DFT results

amorphous Al2O3 with 7.2 OH groups/nm², surface Al atom (bonded to 4 O, and to F of the adsorbate; 1.4 Å below the adsorbate-free surface's top heavy atom) beside reacted MoF6 (split into F5MoO (with O from the slab, with no bond to the surface) and F (on Al)), coverage 0.90 per nm²
functional: r2SCAN ΔSCF on r2SCAN+rVV10 geometries
remark: its lab check passed, but had no case like this; one small patch, and a learned potential made the glass; the surface is metastable, as it has a lower form; includes a rearrangement of the slab; other products may be lower
binding energy offset of the aluminum 2p3/2 photoemission peak from the substrate's own peak: 0.37 eV
initial-state Al 2p3/2 chemical shift referenced to the substrate signal: -0.11 eV
screening component of the substrate-referenced aluminum 2p3/2 binding-energy shift: 0.48 eV

clean (10-10) surface of AlN, surface Al atom (bonded to 3 N, and to C of the adsorbate; level with the adsorbate-free surface's top heavy atom; one of 2 alike) beside intact adsorbed RuCp2, coverage 1.08 per nm²
functional: r2SCAN ΔSCF on r2SCAN+rVV10 geometries
remark: its lab check passed, but had no case like this; partly dissociated, with a bond stretched by over 18%
binding energy offset of the aluminum 2p3/2 photoemission peak from the substrate's own peak: 0.39 eV
initial-state Al 2p3/2 chemical shift referenced to the substrate signal: 0.49 eV
screening component of the substrate-referenced aluminum 2p3/2 binding-energy shift: -0.10 eV

clean (110) surface of NiAl, surface Al atom (bonded to 2 Ni and Al, and to 2 F and Cl of the adsorbate; 1.5 Å above the adsorbate-free surface's top heavy atom) beside reacted ClF3 (split into Cl (on Al and Ni) and 3 × F (on Al)), coverage 1.08 per nm²
functional: PBEsol ΔSCF on r2SCAN+rVV10 geometries
remark: its lab check passed, but had no case like this; other products may be lower
binding energy offset of the aluminum 2p3/2 photoemission peak from the substrate's own peak: 1.09 eV

bare RuAl(110), surface Al atom (bonded to 6 Ru and Al, and to F of the adsorbate; 0.2 Å above the adsorbate-free surface's top heavy atom; one of 2 alike) beside intact adsorbed WF6, coverage 1.00 per nm²
functional: PBEsol ΔSCF on r2SCAN+rVV10 geometries
remark: its lab check passed, but had no case like this; partly dissociated, with a bond stretched by over 18%; at best metastable, as a reacted form is lower
binding energy offset of the aluminum 2p3/2 photoemission peak from the substrate's own peak: 0.77 eV